DFT results

Compound, System, Theory, Remark, Solute segregation energy to the lowest-energy site from a substitutional site in bulk Rh (negative if bound) [eV]
sigma-5 (210)[001] symmetric tilt grain boundary in fcc Rh with Ru impurity, 1 solute atom per 0.81 nm², r²SCAN, this method missed its lab check, -0.07